Simulation summary

α-cristobalite SiO2(101) with 4.9 Q³ silanols/nm², C atom (in C9H21O3Ti; bonded to H, O and 2 C; one of 3 alike) of the adsorbed product of the step O-SiMe3* + Ti(OiPr)4 → O-Ti(OiPr)3* + SiMe3(OiPr) (earlier: SiMe3(NMe2) binds at O-H and loses NMe2 as HNMe2), surface coverage 0.61 nm⁻² by HSE06 ΔSCF on r²SCAN+rVV10 geometries (remark: its lab check passed, but had no case like this; the product may have lower forms) → core-level C 1s binding energy (from the vacuum level of the adsorbate-free surface, calibrated to one measured line) 292.23 eV
HfO2(-111) (monoclinic, hydroxylated, 2.3 terminal OH + 2.3 bridging OH + 2.3 H2O per nm²), C atom (in C5H7O2; bonded to H and 2 C) of reacted acetylacetone (enol) (split into C5H7O2 (on Hf) and H (on O)), surface coverage 0.76 nm⁻² by HSE06 ΔSCF on r²SCAN+rVV10 geometries (remark: its lab check passed, but had no case like this; other products may be lower) → core-level C 1s binding energy (from the vacuum level of the adsorbate-free surface, calibrated to one measured line) 289.03 eV